Within PBEsol, MoPt [P4/mmm] (lattice parameters set to CoPt values) is found to have an avg. NN distance r_NN of 2.622 Å and a ⟨d_NN⟩ (Mo site, 12-fold coordination) of 2.634 Å. Within r²SCAN, a 2D sheet of ordered WSe0.5Te1.5 is found to have a lowest zone-centre optic mode frequency (negative when imaginary) of 76.56 cm-1. Within SevenNet-0 (machine-learned potential), InAlS3 [R-3] is found to have a volume of 20.1 A^3/atom. Within SevenNet-0 (machine-learned potential), Co5PdNi4 [P3m1] is found to have a volume of 11.4 A^3/atom. MnBiTe3 [C2/m] ([001], [010] shear strain component = +4.5%) was studied in rev-vdW-DF2, where its net spin moment equals 0.00 μB per atom. ordered Sc0.5Ga0.5N [P4/mmm] was studied in LDA, where its bulk modulus K equals 222 GPa. ordered Ge1.5Sn1.5N4 [P-6] was studied in HSE06, where its calculated direct gap E_g,dir equals 1.842 eV. NdGa3 [Pm-3m] was studied in PBEsol, where its mean density of states in a window of roughly ±0.4 eV centred on E_F equals 1.620 states/eV per atom and its highest spin magnetic moment among all atomic sites equals 3.178 μB.